MgZnSi [Pnma, no. 62] / r²SCAN / volume-specific absorption cross-section σ_abs/V of a small sphere in H₂O (400–700 nm) 4.6 μm²/μm³ / volume-specific absorption cross-section σ_abs/V of a small sphere in H₂O (700–1350 nm) 1.9 μm²/μm³
Y3PTe2 [C2/m] / r2SCAN+rVV10 / elastic constant C44 58.5 GPa / elastic constant C55 58.8 GPa / elastic constant C66 46.5 GPa / elastic constant C15 -21.5 GPa / elastic constant C25 22.3 GPa / elastic constant C35 0.7 GPa
Ca6CuN [C2/m] / r2SCAN+rVV10 / average QTAIM atomic volume of Ca 27.5 Å3 / average QTAIM atomic volume of Cu 56.3 Å3 / average QTAIM atomic volume of N 22.6 Å3
Ca2Zn3Al [Fmmm, no. 69] / r²SCAN / unscreened Drude plasma energy 5.00 eV / minimum unscreened plasma energy over polarizations 4.60 eV / ħω of the lowest plasmon 12.18 eV / localised surface plasmon Q factor (−ε1/ε2) for 633 nm light 1.6 / αs (opaque sample) 28 % / daylight transmittance of a 10 nm film 46 %
La3InC [Pm-3m] / r²SCAN / nearest-neighbour bond length d(La–C) 2.63 angstrom / nearest-neighbour bond length d(La–In) 3.71 angstrom
BiCuSF2 [Cmcm, no. 63] / r2SCAN shifted to the HSE06 gap+SOC / calculated onset–gap separation (E_onset − E_gap) 0.26 eV / photon energy at which the direct absorption coefficient reaches 10 μm⁻¹ 3.13 eV / direct-transition absorption coefficient α(589 nm) 0.00 per μm / ideal solar cell efficiency for a 0.5 μm thick absorber with direct absorption only 6.8 %
BiCrO4 [Cmmm, no. 65] / r2SCAN+U shifted to the HSE06 gap / calculated onset–gap separation (E_onset − E_gap) 1.26 eV / photon energy at which the direct absorption coefficient reaches 10 μm⁻¹ 2.83 eV / direct-transition absorption coefficient α(589 nm) 0.32 per μm / ideal solar cell efficiency for a 0.5 μm thick absorber with direct absorption only 8.3 %
NaCo(SO4)2 [C2/m, no. 12] / r2SCAN+U / Co 3d electron count per atom (filled states) 6.8 / occupied Co 3d band centre relative to the VBM -4.78 eV / S 3p electron count per atom (filled states) 1.2 / occupied S 3p band centre relative to the VBM -6.20 eV / O 2p electron count per atom (filled states) 4.9 / occupied O 2p band centre relative to the VBM -3.04 eV
Ni3Be2Si2 [R3m, no. 160] / r²SCAN / nearest-neighbour bond length d(Ni–Be) 2.23 angstrom / nearest-neighbour bond length d(Ni–Si) 2.24 angstrom
sodium tetrafluoroferrate (NaFeF4) [P21/c, no. 14] / r2SCAN+U (remark: elastically unstable) / theoretical density 3.35 g/cc [expt.: density 3.28 g/cm³ (NaNbO2F2 type, single crystal, measured density)]
ZrI2Cl [Amm2, no. 38] / HSE06 / calculated lowest direct bandgap 0.89 eV / calculated SOC-corrected band gap 0.74 eV / calculated lowest direct energy gap with spin–orbit effects 0.87 eV
BaLa4Al5 [P4/mmm, no. 123] / r²SCAN / worst-axis resistivity scaling figure of merit ρ0 × λ 89.3 ×10⁻¹⁶ Ω m²
Zr2PdGa3 [P63/mmc] / r²SCAN / ⟨q_Bader⟩(Zr) 1.20 e / ⟨q_Bader⟩(Pd) -1.15 e / ⟨q_Bader⟩(Ga) -0.42 e
Li2TeCl6 [P-31m, no. 162] / HSE06 / calculated lowest direct bandgap 3.43 eV / calculated SOC-corrected band gap 3.11 eV / calculated lowest direct energy gap with spin–orbit effects 3.11 eV
Ti5Co4Rh [P4/mmm] / r²SCAN / nearest-neighbour bond length d(Ti–Co) 2.58 angstrom / nearest-neighbour bond length d(Ti–Rh) 2.68 angstrom
Sc2PdCu [P4/mmm, no. 123] / r²SCAN / elastic constant C11 152 GPa / elastic constant C12 86.0 GPa / elastic constant C13 85.0 GPa / elastic constant C33 151 GPa / elastic constant C44 45.5 GPa / elastic constant C66 48.0 GPa